Calculated properties

Formula  Symmetry  System  Method  Remark  Result
KAcSeTe  R3m  I substituting for Se, 1 in 7  SOGGA11  doubtful  cell spin magnetic moment 0.001 Bohr magnetons; largest atomic spin magnetic moment 0.000 Bohr magnetons
Ir4Zr3HfSb4  No. 111  -  LDA  -  mean atomic volume 21 Å3/atom
VAlO4  No. 216  Ge atom occupying a vanadium lattice site (Ge_V), 1 in every 4 substituted  PBEsol  -  cell spin magnetic moment 1 Bohr magnetons; largest atomic spin magnetic moment 0.134 Bohr magnetons
Cu2Au4Sr3  No. 12  Mn atom occupying a Cu lattice site (Mn_Cu), 1 in every 6 substituted  HSE06  -  substitution energy E_sub 0.4 eV
LaO2 (100)  No. 71  11.1 Å thin film  r2SCAN+rVV10  -  surface energy σ 1.4 J/m²
Zr6C2N  No. 136  -  PBEsol  -  elastic stiffness coefficient c33 319.8 GPa; elastic stiffness coefficient c44 96.56 GPa; Poisson's ratio (Voigt–Reuss–Hill average) 0.276; polycrystalline longitudinal sound velocity 6.654 km s⁻¹; S-wave velocity of the polycrystalline material 3.699 km s⁻¹; Debye temperature derived from elastic moduli 483.3 K
Au2Zr  No. 139  Cd atom occupying an Au lattice site (Cd_Au), 1 in every 18 substituted  r2SCAN  -  substitution energy E_sub 1.3 eV
ZrHfS2Se2  No. 12  nanosheet, 5 ML  HSE06+D3(BJ)  -  computed energy band gap 1.4 eV
Ta5Ru  P4/mmm  -  HSE06  doubtful: it includes the strain energy of another functional's geometry  formation energy from the elements -0.3 eV per atom
CuPt4Ca2Ge3  No. 115  neutral Pt vacancy (V_Pt) (site 2 of 3), 30-site supercell, all Δμ = 0 relative to the elemental phases  r2SCAN  -  defect formation energy 1.2 eV
Ta2Ba2O7 (110)  No. 12  18.6 Å thin film  revTPSS  -  electron affinity 1.8 eV
Ag2YLa  No. 123  -  r2SCAN  -  formation energy from the elements -0.3 eV per atom
Zn3NiZr4 (110)  No. 123  9.2 Å thin film  HISS  -  computed energy band gap 0.0 eV
SrCuGaN  P4/nmm  (100) surface, 11.2 Å film  HSE06  -  computed energy band gap 0.0 eV
ordered Sn1.5Si1.5N4  No. 6  -  r2SCAN  -  computed energy band gap 1.9 eV
PtIrRu4W2  No. 38  -  MACE-MPA-0 (machine-learned potential)  -  mean atomic volume 15 Å3/atom
alpha-Ta2C  P-3m1  -  HSEsol  -  density of states within about 0.4 eV of the Fermi energy 0.199 states/eV per atom
MnCd4S4Se (100)  No. 82  13.8 Å thin film  r2SCAN  -  magnetic moment per atom 0.5 Bohr magnetons per atom
CaKRbH4  No. 107  neutral Ca vacancy (V_Ca), calculated in a cell of 35 atoms  SCAN+rVV10  -  cell spin magnetic moment 2 Bohr magnetons; largest atomic spin magnetic moment 0.308 Bohr magnetons
Ga2ZnAgSc4  No. 166  Ti atom occupying a Sc lattice site (Ti_Sc) (8-fold site), 1 in every 16 substituted  r2SCAN  doubtful  cell spin magnetic moment 2.42 Bohr magnetons
Fe5Al2  R-3m  -  HSEsol  -  computed energy band gap 0.0 eV
In3Al3P5As  P1  neutral P vacancy (site 4 of 5), 24-atom cell, from the pure elements  SevenNet-l3i5+D3(BJ) (machine-learned potential)  -  defect formation energy 3.1 eV
SnAu3Mg2Sr3  No. 38  -  PBEsol  -  mean atomic volume 26 Å3/atom
In6MgCa2 (11-20)  No. 164  9.6 Å thin film  HSE12s  -  computed energy band gap 0.0 eV